[r2SCAN] tetragonal Mg2Ca2As2O (space group I4/mmm): average vibrational frequency of the calcium atoms = 185 1/cm, average vibrational frequency of the magnesium atoms = 257 1/cm, average vibrational frequency of the arsenic atoms = 148 1/cm, average vibrational frequency of the oxygen atoms = 367 1/cm
[r2SCAN+rVV10] rhombohedral CaTl2O2 (space group R-3m): average vibrational frequency of the thallium atoms = 67 1/cm, average vibrational frequency of the calcium atoms = 233 1/cm, average vibrational frequency of the oxygen atoms = 305 1/cm
[r2SCAN+U] Mn2(PO4)F (space group C2/c): Mn RMS displacement per axis at 0 K = 0.046 Å, P RMS displacement per axis at 0 K = 0.040 Å, O RMS displacement per axis at 0 K = 0.059 Å, F RMS displacement per axis at 0 K = 0.070 Å
[r2SCAN+rVV10] orthorhombic Si2Se (space group Cmcm), calculated at 600 K: lattice thermal conductivity along the a axis = 12 W/mK, lattice thermal conductivity along the b axis = 1.0 W/mK, c-axis lattice thermal conductivity = 14 W/mK
[r2SCAN+rVV10] hexagonal CsAs4O6I (space group P6/mmm): vibrational Helmholtz energy A_vib at 50 K = 56 meV atom⁻¹, vibrational Helmholtz energy A_vib at 100 K = 52 meV atom⁻¹, vibrational Helmholtz energy A_vib at 200 K = 37 meV atom⁻¹, vibrational Helmholtz energy A_vib at 298 K = 13 meV atom⁻¹, vibrational Helmholtz energy A_vib at 600 K = -99 meV atom⁻¹, vibrational Helmholtz energy A_vib at 1000 K = -303 meV atom⁻¹
[HSE06+SOC] orthorhombic InOF (space group Fddd), holes: S at carrier concentration 1e+18 cm⁻³ and T = 600 K = 670 μV K⁻¹, S at carrier concentration 1e+19 cm⁻³ and T = 600 K = 473 μV K⁻¹, S at carrier concentration 1e+20 cm⁻³ and T = 600 K = 289 μV K⁻¹, S at carrier concentration 1e+21 cm⁻³ and T = 600 K = 162 μV K⁻¹
[r2SCAN+SOC] triclinic LaNbO6Te (space group P-1), holes (remark: The holes are so heavy that they may hop rather than move in bands, which the calculation assumes): maximum power factor per unit relaxation time (PF/τ) at 300 K = 5.1 ×10¹⁰ W/(m K² s), maximum power factor per unit relaxation time (PF/τ) at 600 K = 4.1 ×10¹⁰ W/(m K² s), maximum power factor per unit relaxation time (PF/τ) at 900 K = 4.4 ×10¹⁰ W/(m K² s)
[r2SCAN] Heusler SnHfCo2 (space group Fm-3m): frequency-pressure slope of the highest phonon mode = 2.2 cm-1/GPa, γi of the highest-frequency mode = 1.89, minimum mode Grüneisen parameter for frequencies at or above 50 cm-1 = 1.82, bulk modulus = 171 GPa